When anti-NiAs-type rhodium monoboride is calculated with r²SCAN+rVV10, the net transport spin polarization along the majority-spin direction is 0.0 %, the √⟨v_F²⟩ is 8.51 10⁵ m/s, the ωp,min over all directions is 4.65 eV, the ρλ product is 18.2 10⁻¹⁶ Ω m², the ρ0λ along the optimal transport axis is 13.0 10⁻¹⁶ Ω m² and the resistivity–mean free path product along the least favorable axis is 22.7 10⁻¹⁶ Ω m².
We ran r2SCAN meta-GGA on KScTe3Zn (Cmcm) and found that its formation energy per atom is -1.17 eV per atom.
We ran r2SCAN meta-GGA on NbIrSi (Pnma) and found that its theoretical density is 11.72 g/cm3, its E_hull (compound itself excluded from the hull) is -211 meV per atom, its energy of cohesion is 7.01 eV per atom and its N(EF) is 0.19 per eV per atom.
When Pb2Pt3Se2 (Pmmn) is calculated with r²SCAN+rVV10, the computed VBM–CBM gap is 0.00 eV.
We ran r2SCAN meta-GGA on AlGeMg (Pnma) (NM calculation) and found that its theoretical density is 3.73 g/cm3, its energy of cohesion is 3.14 eV per atom and its N(EF) is 0.237 per eV per atom.
When AgCl5PdRb2 (Cmmm) is calculated with a calculation of effective masses (r²SCAN on HSE06's structure, without spin-orbit coupling), the average hole effective mass is 2.64 m₀, the electron DOS mass is 5.14 m₀, the electron effective mass in the lightest direction is 0.75 m₀, the energy of the next band above the CBM at the same k-point, relative to the CBM is 3.35 eV, the valence-band DOS effective mass is 8.35 m₀ and the minimum eigenvalue of the hole effective-mass tensor is 0.89 m₀.
When PTaV (Pnma) is calculated with r²SCAN, from the optical spectrum, the intraband plasma frequency is 4.35 eV.
We ran a learned potential, quasi-harmonic to first order, on a structure that the potential relaxed and DFT didn't on Zr3Ti2Sn4 (P63/mcm) and found that its orientationally averaged coefficient of linear thermal expansion α at 300 K from a machine-learned interatomic potential is 9.5 ×10⁻⁶ K⁻¹, its average linear CTE (300–1000 K, MLIP) is 9.9 ×10⁻⁶ K⁻¹, its Grüneisen parameter γ at 300 K (MLIP) is 1.68, its thermal pressure coefficient αK_T at 300 K (MLIP) is 3.18 MPa/K, its axial thermal expansivity along a at T = 300 K using a machine-learned force field is 9.5 ×10⁻⁶ K⁻¹ and its MLIP-predicted axial thermal expansion coefficient αb at 300 K is 9.5 ×10⁻⁶ K⁻¹.
When AsCsSe2 (P21/c) is calculated with r²SCAN+rVV10, the formation energy per atom is -0.72 eV per atom.
We ran r²SCAN, at 300 K with vibrations on InNa2Pd4Tl (P4/mmm) and found that its vibrationally corrected r²SCAN volume at 300 K is 17.75 Å³ per atom.
When PrRh3B2 (P6/mmm) is calculated with DFT (PBEsol), the net transport spin polarization along the majority-spin direction is 0.0 % and the ωp,max/ωp,mid is 2.2.
We ran rev-vdW-DF2 on AcSbTe (P4/nmm) and found that its formation energy per atom is -1.29 eV per atom.
When Ca4CdO5 (I4/m) is calculated with r2SCAN meta-GGA, the atomic volume is 13.6 Å³ per atom.
We ran r²SCAN+rVV10 on Li2CuAl (R-3m) and found that its E_hull (compound itself excluded from the hull) is 32 meV per atom.
We ran HSE06 hybrid DFT on Cs2KInCl6 (Fm-3m) and found that its computed VBM–CBM gap is 5.18 eV.
Experimentally, TlGaSe2 (monoclinic, C2/c) has a band gap of 1.95 eV (indirect). When thallium gallium selenide (TlGaSe2) (I4/mcm) is calculated with HSE06 hybrid DFT, the computed VBM–CBM gap is 0.93 eV.
We ran r2SCAN meta-GGA on hafnium dioxide (HfO2) (P-3m1) and found that its magnetic moment is 0.00 μ_B/atom.
When LiTaTeO6 (R3) is calculated with r2SCAN meta-GGA, the theoretical density is 6.71 g/cm3 and the energy of cohesion is 5.29 eV per atom.
When ordered Sr0.5Ca0.5I0.5Br1.5 (P21/c) is calculated with r²SCAN+rVV10, the lowest zone-center optical phonon frequency is 33 1/cm, the highest phonon frequency at Γ with the non-analytical term correction is 225 1/cm and the mean infrared-active phonon frequency is 86 1/cm.
When CuInP4Sn2 (I-4) is calculated with r2SCAN meta-GGA, the magnetic moment is 0.00 μ_B/atom.
We ran DFT (PBEsol) on Al2Ir3La (P6/mmm) and found that its logarithmic average phonon frequency ω_log is 7.4 meV, its λL (clean limit) is 55 nm, its clean-limit coherence length is 35 nm, its relative spread of the superconducting gap Δk across the Fermi surface is 97 % and its λ × mean-squared phonon energy is 176 meV².
When CsO4SnV (P3m1) is calculated with r²SCAN+rVV10, the magnetic moment is 0.00 μ_B/atom.
When PdRb2Se2 (Immm) is calculated with an optimally tuned hybrid with spin-orbit coupling, the computed VBM–CBM gap is 2.27 eV.
When CaPd3Si2 (P6/mmm) is calculated with DFT (PBEsol), the atomic volume is 16.7 Å³ per atom.